Simulation summary

amorphous SiO2 with 4.1 OH/nm², reaction O-H* + Ru(dmpd)2 → O-Ru(dmpd)* + Hdmpd (Ru(dmpd)2 = bis(2,4-dimethylpentadienyl)ruthenium), cell footprint 1.45 nm², gas pressure set to 10 Pa by transition-state theory on optB88-vdW//r2SCAN+rVV10 (remark: not checked against measurements; one patch of a glass that a learned potential made; the slab has a lower form) -> Arrhenius activation energy for product desorption into the gas phase at 250 °C 1.52 eV, log10 of the rate coefficient for desorption of the gaseous product in s⁻¹ at 250 °C 5.0
surface reaction Ru(CH2CHCHCH2)(CO)3(ads) + O(ads) → Ru(CO)3(ads) + CH2CHCHCH2O(ads) on Ru(0001) by harmonic transition-state theory on optB88-vdW//rev-vdW-DF2 (remark: the same calculation in rev-vdW-DF2 missed its lab check on barriers; the saddle is only one stage's, and another may be higher; a much lower path may exist; DFT didn't follow the whole path) -> log10 of the site-normalized forward rate constant in s⁻¹ at unit coverages, 200 °C -14.3, log10 of the site-normalized forward rate constant in s⁻¹ at unit coverages, 300 °C -9.3, log10 of the site-normalized forward rate constant in s⁻¹ at unit coverages, 400 °C -5.8, log₁₀(k_−1/s⁻¹), reverse step, per site with θ = 1 for each reacting adsorbate, T = 300 °C -1.5
a shorted capacitor of wurtzite ZnO (0001) between Rh(111) electrodes, 8 cation planes thick, fcc Rh strained to fit the film, abrupt single-domain model by r2SCAN+rVV10 (remark: not checked against measurements; carriers spilled into the film in r2SCAN+rVV10, so barriers and fields reflect a pinned band edge, not the interface) -> out-of-plane polarization at the film center normalized to the bulk value 102 %
low-density a-InGaZnO4 model with ρ = 5.53 g·cm⁻³, Ga atom (bonded to 4 O; 3.80 Å from the defect) at an O vacancy (charge +2; the missing O was bonded to 1 In, 2 Ga and 1 Zn; nearest metals Ga at 2.1 Å, Ga at 2.2 Å, In at 2.5 Å, Zn at 2.8 Å and Ga at 3.7 Å) by LAK on r2SCAN geometries (remark: such values missed their lab check; a learned potential made the glass) -> ⁷¹Ga QCC (C_Q) -20.5 MHz
gaseous RuHCl⁻, quartet, anion of: chlorohydridoruthenium by ωB97X-D3(BJ) -> zero-point vibrational energy 0.148 eV
the aqueous cleavage of the Si-O bond of Si(OSiH3)(OH)2-OH (a cluster model of SiO2) by HF2⁻, 3 further explicit waters, etchant at 1 mol/L, associative path by PBE0-D3(BJ)/SMD//B3LYP-D4 (remark: this method missed its lab check) -> Gibbs free energy barrier at 25 °C (largest rise from the reactants or any preceding minimum) 49.2 kJ/mol, log10 of the Eyring rate constant per bond (s⁻¹) at 25 °C and 1 M etchant 4.2
*SiH2Cl → *SiH2 + *Cl on t-WSi2(112) (tetragonal phase, Si-terminated) by rev-vdW-DF2 -> TS Si···Cl distance (bond cleavage) 2.36 Å, imaginary frequency of the transition state (magnitude, rigid slab) 76 cm^-1, net QTAIM charge on the adsorbate in the transition state -0.32 e, E_ZPE(TS) − E_ZPE(IS) -0.02 eV
am-Ga2O3, O atom (bonded to 3 Ga; 3.56 Å from the defect) at interstitial H (charge +1; as a hydroxyl; nearest metals Ga at 2.4 Å, Ga at 2.4 Å, Ga at 2.7 Å, Ga at 2.7 Å and Ga at 2.7 Å) by r²SCAN (remark: such values missed their lab check; a learned potential made the glass) -> nuclear quadrupole coupling constant C_Q of ¹⁷O 6.39 MHz, η (EFG) 0.81
amorphous Al2O3 with 7.2 OH/nm², inhibitor layer of (tert-butyl)(dimethylamino)dimethylsilane (bound by SiMe2(tBu)(NMe2) + H* → SiC6H15* + C2H7N), surface cell area 1.11 nm², 0.9 molecules nm⁻² by r2SCAN+rVV10 (remark: one patch of a glass that a learned potential made; the slab has a lower form; this layer may not form) -> surface coverage θ from the molecules' van der Waals radii 0.37, maximum pinhole diameter 7.0 Å, average elevation of the molecules' outermost atoms above the surface 4.0 Å
Si3H8 adsorption on Ni-terminated δ-Ni2Si(100), axes ordered b < a < c by optB88-vdW//rev-vdW-DF2 (remark: the same calculation in rev-vdW-DF2 missed its lab check on binding energies; an adsorbate has partly split) -> Gibbs adsorption energy within the harmonic approximation at 200 °C and 10 Pa -1.80 eV, Gibbs adsorption energy within the harmonic approximation at 300 °C and 10 Pa -1.49 eV, Gibbs adsorption energy within the harmonic approximation at 400 °C and 10 Pa -1.19 eV
conversion of adsorbed Ti(NH)I2 and adsorbed hydrogen into adsorbed Ti(NH)I and adsorbed HI on N/Ti-terminated TiN(100) by r2SCAN+rVV10//rev-vdW-DF2 (remark: this method puts whole depositions too far uphill) -> ΔE of reaction with adsorbates at infinite separation 2.30 eV
stepped 4H-SiC(000-1) surface with bilayer steps, H-terminated except at the reaction site, reaction C2H2(g) → C2H2* (addition to dangling bonds; one C atom bonds to each site) at two neighbouring atoms of a step's edge (bare Si and bare Si), surface cell area 2.62 nm² by transition-state theory on rev-vdW-DF2//r2SCAN+rVV10 (remark: r2SCAN+rVV10 missed its lab check on barriers; a spin crossing wasn't calculated; a structure isn't fully relaxed; its electronic state is in doubt) -> log₁₀ of the rate of crossing the barrier from the gas, per free site, in s⁻¹, at p = 1 Torr and T = 1100 °C 4.6, log₁₀ of the rate of crossing the barrier from the gas, per free site, in s⁻¹, at p = 1 Torr and T = 1350 °C 4.6, log₁₀ of the rate of crossing the barrier from the gas, per free site, in s⁻¹, at p = 1 Torr and T = 1600 °C 4.6
ZrRhSn (space group P-62c, no. 190), r2SCAN-relaxed structure by PBEsol + Boltzmann transport with a constant mean free path (remark: the same calculation in r2SCAN missed its lab check; so anisotropic that a polycrystal's value can lie far from the mean) -> Hall carrier concentration nH at 295 K (from the magnitude of the mean RH) 0.534 ×10²² cm⁻³, Hall mobility per nanometre of carrier mean free path (T = 295 K) 3.34 cm2/V·s
InGaZnO4 (R3m) with W on 25% of the In sites (3.1×10²¹ cm⁻³), crystal with Ga and Zn in separate layers, periodic array of neutral dopants, at the undoped r2SCAN lattice, no spin-orbit coupling by HSE06 on r2SCAN geometries (remark: not checked against measurements; dopant states pin the Fermi level, so the carrier count is an estimate) -> electron–dopant coupling strength (RMS matrix element × cell volume, Δk = 1.12 Å⁻¹, 2.69 eV from the CB edge) 20 eV Å³
free-standing wz-GaN(11-20) (bulk space group P6_3mc, thickness of 10 cation layers), εxx = εyy = -2%, clean slab by r2SCAN+rVV10 (remark: not checked against measurements) -> polar displacement ratio u_mid/u_bulk (mid-film component along u_bulk) 100 %, magnitude of the in-plane cation–anion polar displacement at the film center 0.610 Å, size of the out-of-plane polar shift between the cation and anion sublattices in the middle of the film 0.000 Å
gas-phase reaction SnMe3(NEt2) → SnMe3(NHEt) + C2H4 by transition-state theory on r2SCAN-D4//PBE0-D3(BJ) (remark: not checked against measurements) -> base-10 logarithm of the high-pressure limiting rate constant (in s⁻¹) at 200 °C -13.3, base-10 logarithm of the high-pressure limiting rate constant (in s⁻¹) at 300 °C -8.6, base-10 logarithm of the high-pressure limiting rate constant (in s⁻¹) at 400 °C -5.4
aqueous conversion of [Mn(HO2)(H2O)5]⁺ (octahedral, sextet, ligand bound by 1 O, protonated at O) to [Mn(HO2)(H2O)4]⁺ (trigonal bipyramidal, sextet, ligand bound by 1 O, protonated at O), balanced by liquid water; ligand, in any protonation state: peroxide by LC-ωPBE-D3(BJ)/SMD//B3LYP-D4 with no outer waters (remark: not checked against measurements) -> change in standard Gibbs free energy at 25 °C 2.2 kJ/mol
gas-phase dissociative ionization e⁻ + CdMe → Cd + CH3⁺ + 2 e⁻ by CCSD(T)//ωB97X-D3(BJ) (remark: not checked against measurements) -> thermodynamic threshold (T = 0 K) 10.16 eV
the gas-phase reaction TaCl4I → TaCl3I + Cl by CCSD(T)//PBE0-D3(BJ) -> bond dissociation enthalpy, ΔH_298 342.2 kJ/mol
the reaction Al(N(CH3)2)Cl2* → AlCl2* + N(CH3)2* on Al/Sc-terminated Al3Sc(111) by harmonic transition-state theory on r2SCAN+rVV10//rev-vdW-DF2 (remark: the same calculation in rev-vdW-DF2 missed its lab check on barriers) -> log10 k_fwd (s⁻¹) at 200 °C 4.9, log10 k_fwd (s⁻¹) at 300 °C 6.4, log10 k_fwd (s⁻¹) at 400 °C 7.5, log₁₀(k_−1/s⁻¹), reverse step, per site with θ = 1 for each reacting adsorbate, T = 300 °C 8.6, log10 γ at 300 °C, γ = reaction probability per gas-surface collision 0.0
gaseous Re(OH)3, name: trihydroxorhenium by CCSD(T)//ωB97X-D3(BJ) (remark: not checked against measurements; a ground state's spin is unsure) -> adiabatic ionization potential 7.59 eV
orthorhombic PbZrO3, Cd_Pb, on the 4h site with 8 O neighbours at a mean 2.73 Å, elemental reservoirs by HSE06 (remark: not checked against measurements) -> formation energy (EF = Eg/2) 0.56 eV, equilibrium charge state for a mid-gap Fermi level 0.00 e, E_form at the VBM (q = +2) -0.38 eV, E_form at the VBM (q = 0) 0.56 eV, E_form at the VBM (q = -2) 6.79 eV
beta-Si3N4 (space group P6_3/m, no. 176), Mn_Si, charge +1, spin 1, about Cs symmetry, nucleus: Mn with 4 N at 1.74 to 1.78 Å, part of the defect and with the most spin by HSE06 (remark: transition-metal guests' couplings missed their lab check; the orbital term is left out, and may be large) -> lowest-magnitude ⁵⁵Mn principal HFCC Aii -45.3 MHz, principal value of A(⁵⁵Mn) with the second-largest magnitude -60.6 MHz, ⁵⁵Mn principal hyperfine coupling constant (largest in magnitude) -147 MHz, core-polarisation part of the ⁵⁵Mn Fermi contact term -246 MHz
B3 AlAs, Cr_Al by DD-RSH-CAM (remark: less sure for a partly filled d or f shell; this method missed its lab check) -> trap level Et − Ev (0/1+) 0.23 eV, trap depth Ec − Et (0/1+) 2.01 eV, trap level Et − Ev (1-/0) 0.86 eV, trap depth Ec − Et (1-/0) 1.37 eV